First-principles data

[HSE] Pb4FeRuTa2O12 (I4/mmm): magnetization M = 0.30 Bohr magnetons per atom
[r²SCAN] TaNb₂CN₂(010) slab (No. 44), 4.4 Å film: near-Fermi-level density of states (DOS, window half-width ≈ 0.2 eV) = 0.319 states/eV per atom
[HSE06@PBE] orthorhombic tridymite (SiO₂) (No. 20): calculated bandgap energy = 7.34 eV; vs experiment: SiO2 (amorphous, fused silica): band gap = 9.0 eV (298 K)
[GGA-PBE] HfZr₃O₈ (No. 25), neutral lithium at an interstitial site, 24-atom cell: cell spin magnetic moment = 1 Bohr magnetons, largest single-site spin moment (m_max) = 0.370 Bohr magnetons
[WC] PtCu₄, (001) slab, about 13 Å thick ({110} on the underlying cubic axes): WF = 4.19 eV
[PBE+D3(BJ)] BiSbSTe₂ (No. 160): volume per atom = 29.3 Å³ per atom
[GGA-PBE] Nb₂CN (No. 166), neutral carbon vacancy, 28-atom cell: near-Fermi-level density of states (DOS, window half-width ≈ 0.4 eV) = 0.365 states/eV per atom
[GGA-PBE] Ga₂TeSe, neutral gallium vacancy (site 2 of 6) in a sheet, 36-atom cell: WF = 5.31 eV
[rVV10] Ge₂NBr (No. 31), 2D form, 2 layers: EA = 4.61 eV
[PET-MAD-S 1.6 (machine-learned potential)] ScNbB₂ (No. 31), neutral niobium vacancy, 32-atom cell, from the pure elements: defect formation energy = 4.65 eV
[r²SCAN] Mg₄Zn₃O₇(001) slab (No. 12), 13.4 Å film: calculated smallest valence-to-conduction band gap at the same k-point = 2.895 eV
[GGA-PBEsol] InSb (No. 156), tin-on-indium substitution, 1 in 18 (remark: doubtful): ΔE_sub = 0.49 eV